[DFT (PBEsol)] tetragonal lead titanium oxide (remark: doubtful): lattice parameter c = 4.260 Å, shortest O–neighbor distance in the first coordination shell = 1.763 Å; vs experimental value: a = 3.897, c = 4.144 Å (tetragonal)